Computed values

Within r2SCAN on HSE06 geometries, the complex formed by F substituting for O and Ga substituting for Al in theta-alumina (charge 0, spin 1/2, on the Al site with 4 O at a mean 1.77 Å and the O site with 3 Al at a mean 1.83 Å, about Cs symmetry, nucleus: O with 3 Al at 1.76 to 1.88 Å, 3.19 Å from the atom with the most spin, mean of 2 alike) (remark: this charge is never the stable one; in a test radical the isotropic part was over 25% off the all-electron value) is found to have a Fermi contact hyperfine coupling a_iso of ¹⁷O of -22.3 MHz and a uniaxial hyperfine constant b of the oxygen-17 nucleus (A∥ = a + 2b) of -2.40 MHz. Within DD-PBE0 on HSE06 geometries, the complex formed by W substituting for Hf and a Zr-site vacancy in HZO (Pc) (polar orthorhombic phase, Hf and Zr in alternate (001) planes, charge -3, spin 1/2, about C1 symmetry, nucleus: O with 1 W at 2.09 Å, 2 Zr at 2.14 to 2.38 Å and 1 Hf at 2.23 Å, 2.09 Å from the atom with the most spin) is found to have a Fermi contact hyperfine coupling a_iso of ¹⁷O of 0.13 MHz, a uniaxial hyperfine constant b of the oxygen-17 nucleus (A∥ = a + 2b) of -5.07 MHz, a ¹⁷O C_Q of -1.69 MHz and an atomic spin population (Voronoi partitioning) of 0.044 electrons.